DFT results

formula & space group & method & mean atomic volume [Å^3/atom] \\
\hline
GaCl₂F & P1̄ & r²SCAN+rVV10 & 21.7 \\
HfSbSiSe₆ & P1̄ & r²SCAN+rVV10 & 26.7 \\
YCoGe (yttrium cobalt germanide) & Pnma & DFT-r2SCAN & 17.9 \\
DyMo2Fe10 & Immm & DFT-r2SCAN & 13.6 \\
Al₂HfSe₅ (aluminum hafnium selenide) & P2₁/m & r²SCAN+rVV10 & 26.2 \\
Rb₃AsTeS₃ & Pnma & DFT-HSE06 & 36.6 \\
LaBi₃O₆ (lanthanum bismuth oxide) & P2/c & r²SCAN+rVV10 & 18.1 \\
Sr₃Ca₃Ti₂Ge₄O₁₈ & P1 & DFT-r2SCAN & 11.0 \\
KAu₃GeS₄ & P2₁2₁2₁ & DFT-r2SCAN & 25.9 \\
La3Si3Sb & Cmcm & DFT-r2SCAN & 27.3 \\
Mg₂RuO₄ (magnesium ruthenium oxide) & Imma & DFT-r2SCAN & 10.9 \\
Cu4PdO5 & C2/c & DFT-HSE06 & 11.2 \\
CoHfSnO6 & P21212 & r²SCAN+U+rVV10 & 11.0 \\
intermetallic Fe₂Ir₃ & R3̄m & DFT-r2SCAN & 13.5 \\
NbSbSe₄ & Cmc2₁ & r²SCAN+rVV10 & 24.1 \\
In2Ge2Te5 & P-31m & r²SCAN+rVV10 & 31.4 \\